Simulation summary

Ti4RhCo (P4/mmm, no. 123), neutral antisite Co on the Ti sublattice (next to 4 Co, 1 Rh and 9 Ti), 24-atom cell
functional: r2SCAN meta-GGA
density of states within about 0.4 eV of the Fermi energy: 0.770 states/eV per atom
near-EF spin polarization: 10.21 %
maximum local spin moment: 1.922 μ_B

La2Cu6P3 (P31m, no. 157), neutral antisite P on the Cu sublattice (7-fold site), 33-atom cell
functional: r2SCAN meta-GGA
average nearest-neighbor outward relaxation at the defect site: 0.085 Å
maximum atomic displacement in the host lattice: 0.289 Å

Pt2SnSb3 (Pm, no. 6)
functional: HSE12s
density of states within about 0.4 eV of the Fermi energy: 0.230 states/eV per atom

LaTl5Te4(100) surface (C2/m, no. 12), 9.9 Å film
functional: HSE06 hybrid DFT
calculated lowest direct band-gap energy E_dir: 1.902 eV

NbSe2Br2 (C2/m), sheet, 2 layers
functional: MS1
electron affinity (EA): 3.9 eV

Ti4FeNi, thin film exposing the (110) face, about 8 Å thick
functional: HSE06 hybrid DFT
density of states within about 0.2 eV of the Fermi energy: 0.674 states/eV per atom

TlInF3 (C2/m), (110) surface, 4.2 Å film
functional: r2SCAN meta-GGA
surface energy σ: 0.2 J/m^2

RbNa2H3(010) surface (Immm, no. 71), 9.5 Å film
functional: N12-SX
valence band maximum below the vacuum level: 4.5 eV

CaScSe2 (P4/nmm), (100) surface, 9.9 Å film
functional: vdW-DF3-opt2
remark: doubtful: it includes the strain energy of another functional's geometry
surface energy σ: 0.9 J/m^2

VIr2Al8(001) surface (Immm, no. 71), 16.6 Å film
functional: r2SCAN+SOC
density of states within about 0.2 eV of the Fermi energy: 0.337 states/eV per atom

Au7Bi (Fm-3m, no. 225), neutral H interstitial, 32-atom cell
functional: MS-B86bl
density of states within about 0.4 eV of the Fermi energy: 0.324 states/eV per atom

CuAsO4(110) surface (I41md, no. 109), 6.7 Å film
functional: optB88-vdW
surface energy σ: 0.7 J/m^2

V2WSi2 (P4/mbm), Ge substituting for Si, 1 in 12
functional: r2SCAN meta-GGA
density of states within about 0.4 eV of the Fermi energy: 0.720 states/eV per atom

Sr6SeTe5(010) surface (C2/m, no. 12), 6.9 Å film
functional: GW (G₀W₀@PBEsol)
calculated electronic band gap: 2.5 eV

CuSn4(100) surface (P4/nbm, no. 125), 6.3 Å film
functional: r2SCAN meta-GGA
surface energy σ: 0.3 J/m^2

Ti5Ge3N (P63/mcm, no. 193), neutral O interstitial, 36-atom cell, from the pure elements
functional: MACE-MPA-0 (machine-learned potential)
defect formation energy: -1.6 eV

Pb3O4 (Pbam, no. 55), Co substitutional on Pb (site 1 of 2), 1 in 12
functional: HSE06 hybrid DFT
calculated max. energy gap near EF: 1.545 eV
calculated energy of the lowest unoccupied state relative to the highest occupied state: 1.545 eV
total spin magnetic moment of the cell: 1 μ_B
maximum local spin moment: 1.158 μ_B
experiment: undoped Pb3O4 (red lead, P42/mbc): band gap 2.25 eV

Ge2SnF8 (C2/m, no. 12), freestanding sheet, 2 layers
functional: rVV10
hole eff. mass (directional harmonic avg.): 2.097 m₀

Al2TaNbO8 (C2), neutral O vacancy (site 1 of 4), 24-atom cell, from the pure elements
functional: HSE06 hybrid DFT
remark: doubtful: it includes the strain energy of another functional's geometry
defect formation energy: 5.6 eV

KBaCoH6 (F-43m, no. 216), neutral native H interstitial, 36-atom cell, from the pure elements
functional: r2SCAN-L
remark: doubtful: it includes the strain energy of another functional's geometry
defect formation energy: 1.3 eV

ZrNb7Ni (Imm2, no. 44)
functional: r2SCAN meta-GGA
volume: 18 Å^3/atom

Zr2BiO2 (I4/mmm, no. 139)
functional: TM
density of states within about 0.4 eV of the Fermi energy: 0.327 states/eV per atom

MgYAu2(110) surface (P4/mmm, no. 123), 7.2 Å film
functional: DFT-LDA
remark: doubtful: it includes the strain energy of another functional's geometry
surface energy σ: 1.0 J/m^2

CaPd6Cu6 (C2/m, no. 12), neutral antisite Cu on the Pd sublattice (site 3 of 3), 26-atom cell, from the pure elements
functional: BEEF-vdW
remark: doubtful: it includes the strain energy of another functional's geometry
defect formation energy: 0.3 eV